Al2AsBP2 (space group Imm2, No. 44) by GGA-PBE (remark: doubtful) -> electron effective mass m* 0.34 mₑ
ordered SnS0.25Se0.75 (space group Pm, No. 6) by rev-vdW-DF2 -> cell volume per atom 26.6 A^3/atom
MnNi5Pt6 (space group P4/mmm, No. 123), (001) biaxial strain, ε = +2% by PET-OMat-S (machine-learned potential) -> cell volume per atom 13.6 A^3/atom
ordered Sn0.3125Ge0.3125Si0.375 (space group Cm, No. 8), (001) biaxial strain, ε = +0.75% by GGA-PBE -> theoretical band gap 0.00 eV
Cr2FeSe4 (space group C2/m, No. 12), (010) biaxial strain, ε = +3% by MACE-MPA-0 (machine-learned potential) -> total energy per atom referenced to zero strain 8.152 meV/atom, average in-plane stress (tensile positive) 2.267 GPa
zirconium diselenide (ZrSe2) (space group P2_1/c, No. 14) by LDA (remark: doubtful: it includes the strain energy of another functional's geometry) -> heat of formation -1.28 eV/atom
ordered Hf2In0.5Al0.5C (space group P-6m2, No. 187) by r²SCAN -> density of states within about 0.2 eV of the Fermi energy 0.257 states/eV per atom
Fe2Co3 (space group I4/mmm) by EAM (force field) -> cell volume per atom 11.3 A^3/atom
CHfW (space group P3m1, No. 156) by vdW-DF2 -> bulk modulus 215 GPa
polarite (BiPd), (100) biaxial strain, ε = +0.8% by SevenNet-l3i5 (machine-learned potential) -> total energy per atom referenced to zero strain 0.430 meV/atom, average in-plane stress (tensile positive) 0.397 GPa
Co2CuTa (space group P3m1, No. 156) by MACE-MPA-0 (machine-learned potential) (remark: without LO-TO splitting) -> highest-frequency Γ mode without LO–TO splitting 231 cm-1
Ge4PbSi3 (space group P-4m2, No. 115) by GGA-PBEsol (remark: doubtful) -> density of states within about 0.2 eV of the Fermi energy 0.055 states/eV per atom